DFT results

Calculations on CsK2TlI4 (space group P2/m) with r2SCAN shifted to the HSE06 gap with spin–orbit coupling yield a zero-frequency electronic refractive index of 1.87, an optical dielectric constant of 3.51, an optical constant n at 589 nm of 1.95, a Δn(λ → ∞) of 0.023, a birefringence at a wavelength of 589 nm of 0.030 and a V-number of 16.
Calculations on Li2ZnRhF8 (space group Cmmm) with r2SCAN shifted to the HSE06 gap yield an index of refraction for a-polarized light (589 nm) of 1.84, a refractive index along the b axis at 589 nm of 1.73 and a refractive index n_c at 589 nm of 1.71.
With r2SCAN, we obtain for VSn4 (space group Im-3m) an ε_2^inter(3 eV) of 20 and an ε_2^inter(5 eV) of 5.3.
Calculations on Sc3Cu8 (space group C2/m) with r2SCAN yield a spectral width of the hyperbolic regime of 0.00 eV and an avg. Im ε_inter for λ from 800 to 2500 nm of 35.